Simulation summary

With HSE06 on r2SCAN geometries, we obtain for an O atom (bonded to 3 Ga; to 2 Ga and 1 Zn without the defect; 3.54 Å from the defect) at interstitial H (charge +1; as a hydroxyl; nearest metals Ga at 2.3 Å, Ga at 2.4 Å, Ga at 2.5 Å, Ga at 2.5 Å and Ga at 3.1 Å) in a-GaZnO (Ga:Zn = 5:1) (remark: such values missed their lab check; a learned potential made the glass) an oxygen-17 quadrupolar coupling C_Q of 4.91 MHz. With rev-vdW-DF2, we obtain for N(CH3)2 overlayer on CoAl(110) with both Al and Co exposed (simulation cell of 0.91 nm² in the surface plane) (remark: not checked against measurements; the surface itself rearranges; at best metastable in rev-vdW-DF2; a forced packing, past saturation) an integral formation energy per adsorbate at 8.8 nm⁻² coverage, vs. CH4(g), NH3(g) and H2(g) of 3.74 eV. With rev-vdW-DF2, we obtain for the reaction Pt(CH3)2(CO)* → Pt(CH3)2* + CO* on Si-terminated PtSi(011) (axes b < a < c) (remark: this method missed its lab check) a reaction barrier measured from the adsorbed reactant of 0.36 eV. Calculations on a knocked-on arsenic atom in GaAs (space group No. 216) (4-fold coordinated by Ga, 144 atoms in the cell, 0 K, knock-on direction ≈3° from [111] and 68° from an outward bond vector, Ga atom 4.2 Å ahead and 2.1 Å off that line) with r2SCAN molecular dynamics (remark: not checked against measurements; from the kinematics of one head-on collision with a free atom) yield a minimum incident Xe ion energy to transfer the threshold displacement energy (any surviving defect) of 12.3 eV and a threshold electron energy for any lasting knock-on damage of 301 keV. Calculations on Mg3Ba2Si4 (space group No. 12) (relaxed using the r2SCAN functional, b the shortest axis and c the longest) with r2SCAN+SOC + Boltzmann transport with a constant relaxation time (remark: the same calculation in r2SCAN missed its lab check on Hall coefficients for a constant mean free path; a component's sign depends on the scattering that is assumed) yield an ordinary ⟨RH⟩ (295 K, B → 0, orientation average) of 38.0 ×10⁻¹⁰ m³/C. With ωB97X-D3(BJ), we obtain for gaseous Ru(CO)3(N2)⁺ (doublet, cation of: tricarbonyl(dinitrogen)ruthenium) a distance from the Ru centre to the nearest ligand C atom of 1.921 angstrom, a longest Ru(center)–C(ligand) distance of 2.003 angstrom, a center-to-ligand Ru-N separation of 2.117 angstrom, a smallest C–Ru–C bond angle of 89 deg, a maximum C–Ru–C valence angle of 178 deg and a smallest C–Ru–N valence angle of 91 deg. Calculations on a Zn atom (bonded to 4 O at 1.91 to 2.19 Å) in amorphous In-Ga-Zn-O (In:Ga:Zn = 2:1:2) (defect-free, melt-quenched sample 3) with r2SCAN with semicore states (remark: such values missed their lab check; a learned potential made the glass) yield a ⁶⁷Zn quadrupole coupling constant (C_Q) of 35.8 MHz. With r2SCAN+rVV10, we obtain for a regular In-O bond near the interface of amorphous Al2O3 on amorphous InGaZnO4 (3.3 Å into the amorphous InGaZnO4 from interface 2, total charge 0, reaction: In-O + NH3 → In-NH2 + H-O) (remark: one path at one site in one model; not checked against measurements) a forward reaction barrier of 0.97 eV, an activation energy of the reverse reaction of 0.49 eV and a reaction energy, ΔE of 0.48 eV. With transition-state theory on ωB97M-V//r2SCAN+rVV10, we obtain for the reaction O-[C4H12NSi]* + HfI4 → O-HfI3* + [C4H12NSi]I at a full inhibitor layer of bis(dimethylamino)dimethylsilane (bound by SiMe2(NMe2)2 + H* → SiC4H12N* + C2H7N; 1.7 per nm²), less one molecule per cell, on amorphous HfO2 with 6.7 OH/nm² (10 Pa gas pressure, 1.19 nm² cell) (remark: not checked against measurements; one patch of a glass that a learned potential made; with estimated vibrations) a log10 of the net turnover frequency in s⁻¹ at 150 °C, neglecting competing reactions of -4.6, a log10 of the net turnover frequency in s⁻¹ at 250 °C, neglecting competing reactions of -2.0 and a log10 of the net turnover frequency in s⁻¹ at 350 °C, neglecting competing reactions of -2.0. With DFT (r2SCAN), we obtain for Ag2LiGe (space group No. 225) (remark: not checked against measurements) a Ge p-state weight in the summed PDOS at EF of 58 %. With ωB97M-V//ωB97X-D3(BJ), we obtain for the gas-phase ion-pair formation e⁻ + SnMe(vinyl) → SnMe⁺ + C2H3⁻ + e⁻ (remark: not checked against measurements) a thermochemical threshold Eth(0 K) of 8.80 eV. Calculations on Zn substituting for Al (Zn_Al) in 2H-AlN (-1 charge state, 1 × 10²⁰ defects per cm³, excluding phonon scattering by free carriers) with HSE06 (partly with r2SCAN force constants) + T-matrix and Boltzmann transport (remark: the same calculation in r2SCAN missed its lab check on dopants that give free carriers; the defect's scattering is probably a little low) yield a mean inverse phonon lifetime at 2 THz from defect-induced force-constant changes alone of 0.072 ns⁻¹, a mean inverse phonon lifetime at 3 THz from defect-induced force-constant changes alone of 0.39 ns⁻¹, a mean inverse phonon lifetime at 4 THz from defect-induced force-constant changes alone of 1.4 ns⁻¹, a mean inverse phonon lifetime at 6 THz from defect-induced force-constant changes alone of 21 ns⁻¹, a mean inverse phonon lifetime at 8 THz from defect-induced force-constant changes alone of 65 ns⁻¹ and a mean inverse phonon lifetime at 12 THz from defect-induced force-constant changes alone of 59 ns⁻¹.